According to RPBE-D3//r2SCAN+rVV10, ZrCl4 on the clean, siloxane-closed (0001) surface of α-quartz SiO2 (coverage 0.70 per nm², intact) (remark: not checked against measurements) has an adsorbate binding energy Eb (more negative = stronger binding) of -0.43 eV.
According to rev-vdW-DF2//r2SCAN+rVV10, Zr(NMe2)4 adsorbed on hydroxylated monoclinic HfO2(-111), with 2.3 terminal OH and 2.3 bridging OH per nm² (coverage 0.76 per nm², intact) (remark: not checked against measurements; at best metastable, as a reacted form is lower in r2SCAN+rVV10) has an adsorbate binding energy Eb (more negative = stronger binding) of -2.51 eV.
At the RPBE-D3//r2SCAN+rVV10 level, AlMeCl2 adsorbed on fluorinated α-Al2O3(0001), with 15.3 bridging F per nm² (coverage 0.73 per nm², intact) (remark: not checked against measurements; counts from the monomer, though the vapour can be largely dimers) shows an adsorbate binding energy Eb (more negative = stronger binding) of -0.36 eV.
At the rev-vdW-DF2 level, MoOCl4 on B-precovered Mo(110) (23.2 B/nm²) (1.12 nm² cell) (remark: this method missed its lab check on clean surfaces; an adsorbed state may be short-lived) shows an adsorption energy ΔE_ads (exothermic negative) of -2.01 eV.
According to HSE06-D3//r2SCAN+rVV10, GeCl4 adsorbed on Si(100)-(2×1), with one Cl on each dimer atom (coverage 0.85 per nm², intact) (remark: not checked against measurements) has an adsorbate binding energy Eb (more negative = stronger binding) of -0.37 eV.